Computed values

r2SCAN with spin-orbit coupling gives Ge₃Se₂S [C2/m] an inversion energy by r2SCAN (negative if inverted) of 0.10 eV. r2SCAN gives MgHgO2 [R-3m] a density of 8.00 g/cm³, an energy above competing phases of -2 meV/atom and a cohesive energy of 3.65 eV/atom.